Calculated properties

Compound  System  Method  Remark  Arrhenius activation energy of the reaction from the adsorbed state at 250 °C [eV]  log10(k/s⁻¹) from the adsorbed state at 250 °C  Base-10 logarithm of the reverse rate coefficient in s⁻¹ at 250 °C  log10 of the reactive sticking probability at 250 °C
amorphous InGaZnO₄ with 6.9 OH/nm²  reaction [C4H9S]* + Ru(tmm)(CO)3 → [C4H9S]Ru(tmm)(CO)2* + CO (Ru(tmm)(CO)3 = tricarbonyl(trimethylenemethane)ruthenium) at a full inhibitor layer of butanethiol (bound by BuSH + OH* → C4H9S* + H2O; 5.2 per nm²), less one molecule per cell,, 1.16 nm² surface unit cell, gas-phase pressure of 10 Pa  transition-state theory on HSE06-D3(BJ)//r2SCAN+rVV10  not checked against measurements; an unconfirmed saddle; one patch of a glass that a learned potential made; the slab has a lower form; with estimated vibrations  2.30  -9.3  9.2  -23.2